Computed values

We ran HSE06 on r2SCAN geometries on an O atom (bonded to 2 In and 2 Zn at 1.97 to 2.41 Å) in amorphous In-Zn oxide (In:Zn = 2:1) (defect-free, quenched sample 5) (remark: such values missed their lab check; a learned potential made the glass) and found that its ¹⁷O QCC (C_Q) is -2.59 MHz.
We ran r2SCAN on an O atom (bonded to 3 In; 2.67 Å from the defect) at interstitial H (charge -1; as H on metal; nearest metals In at 1.9 Å, In at 2.1 Å, In at 2.9 Å, In at 3.3 Å and In at 3.4 Å) in In₂O₃ (amorphous) (remark: such values missed their lab check; a learned potential made the glass; usually not the lowest form at this charge) and found that its ¹⁷O QCC (C_Q) is 4.41 MHz and its asymmetry parameter η of the electric field gradient tensor is 0.62.
When an O atom (bonded to 2 In and 1 Zn; 3.16 Å from the defect) at interstitial H (charge -1; as H on metal; nearest metals In at 1.7 Å, Zn at 2.2 Å, Ga at 3.0 Å, In at 3.1 Å and In at 3.5 Å) in a-InGaZnO (In:Ga:Zn = 10:1:1) is calculated with LAK on r2SCAN geometries (remark: such values missed their lab check; a learned potential made the glass; usually not the lowest form at this charge; includes a lasting rearrangement of the glass), the ¹⁷O QCC (C_Q) is 4.21 MHz.
We ran LAK on r2SCAN geometries on an O atom (bonded to 1 In, 1 Ga and 1 Zn; 3.52 Å from the defect) at interstitial H (charge -1; as H on metal; nearest metals Zn at 1.7 Å, Ga at 1.9 Å, Ga at 2.8 Å, In at 2.8 Å and Zn at 2.9 Å) in a-InGaZnO (In:Ga:Zn = 1:3:6) (remark: such values missed their lab check; a learned potential made the glass; usually not the lowest form at this charge) and found that its ¹⁷O QCC (C_Q) is 4.26 MHz.
When an O atom (bonded to 2 Ga at 1.77 to 1.79 Å) in Ga₂O₃ (amorphous) (defect-free, melt-quenched sample 7) is calculated with r2SCAN (remark: such values missed their lab check; a learned potential made the glass), the ¹⁷O QCC (C_Q) is -6.46 MHz and the asymmetry parameter η of the electric field gradient tensor is 0.13.
We ran r2SCAN on an O atom (bonded to 1 In and 2 Ga; 2.65 Å from the defect) at interstitial H (charge +1; as a hydroxyl; nearest metals Ga at 2.2 Å, Ga at 2.4 Å, Ga at 2.7 Å, Ga at 2.7 Å and Ga at 2.8 Å) in a-InGaO (In:Ga = 1:2) (remark: such values missed their lab check; a learned potential made the glass; includes a lasting rearrangement of the glass) and found that its ¹⁷O QCC (C_Q) is 5.68 MHz and its asymmetry parameter η of the electric field gradient tensor is 0.23.
When an O atom (bonded to 2 In and 1 Ga at 1.91 to 2.16 Å) in amorphous In-Ga-Zn oxide (In:Ga:Zn = 1:4:1) (defect-free, quenched sample 3) is calculated with HSE06 on r2SCAN geometries (remark: such values missed their lab check; a learned potential made the glass), the ¹⁷O QCC (C_Q) is 4.96 MHz.
We ran HSE06 on r2SCAN geometries on an O atom (bonded to 3 In and 1 Zn at 1.99 to 2.29 Å) in a-InZnO (In:Zn = 5:1) (defect-free, melt-quenched sample 4) (remark: such values missed their lab check; a learned potential made the glass; the sign means little, as η is near 1) and found that its ¹⁷O QCC (C_Q) is 2.48 MHz.
We ran HSE06 on r2SCAN geometries on an O atom (bonded to 2 In and 1 Ga; 1.82 Å from the defect) at interstitial H (charge +1; as a hydroxyl; nearest metals Zn at 2.4 Å, Zn at 2.4 Å, In at 2.7 Å, In at 2.9 Å and Ga at 3.0 Å) in a-InGaZnO (In:Ga:Zn = 3:1:1) (remark: such values missed their lab check; a learned potential made the glass) and found that its ¹⁷O QCC (C_Q) is 3.94 MHz.
When an O atom (bonded to 2 Ga and 2 Zn; 2.36 Å from the defect) at an O vacancy (charge +2; the missing O was bonded to 1 Ga and 2 Zn; nearest metals Zn at 1.9 Å, Ga at 2.4 Å, Zn at 2.4 Å, Ga at 2.7 Å and Zn at 2.8 Å) in a-GaZnO (Ga:Zn = 1:1) is calculated with LAK on r2SCAN geometries (remark: such values missed their lab check; a learned potential made the glass), the ¹⁷O QCC (C_Q) is -2.72 MHz.
When an O atom (neighbours Ga at 1.92 Å (which has 4 O), In at 2.21 Å (5 O), In at 2.32 Å (5 O), In at 2.48 Å (6 O); 3.15 Å from the defect) at an O vacancy holding one H (charge +1; as H on metal; the missing O was bonded to 2 In and 2 Ga; nearest metals Ga at 1.9 Å, In at 2.3 Å, Ga at 2.4 Å, In at 2.5 Å and Ga at 3.4 Å) in a-InGaO (In:Ga = 3:1) is calculated with HSE06 on r2SCAN geometries (remark: such values missed their lab check; a learned potential made the glass; the structure isn't a minimum in HSE06; includes a lasting rearrangement of the glass), the ¹⁷O QCC (C_Q) is 2.88 MHz and the asymmetry parameter η of the electric field gradient tensor is 0.76.
When an O atom (bonded to 2 In and 1 Ga; 3.92 Å from the defect) at an O vacancy (charge +2; the missing O was bonded to 2 In and 2 Ga; nearest metals Ga at 1.7 Å, Ga at 2.2 Å, In at 2.5 Å, In at 2.9 Å and Ga at 3.1 Å) in a-InGaO (In:Ga = 1:5) is calculated with r2SCAN (remark: such values missed their lab check; a learned potential made the glass; includes a lasting rearrangement of the glass), the ¹⁷O QCC (C_Q) is 3.95 MHz and the asymmetry parameter η of the electric field gradient tensor is 0.40.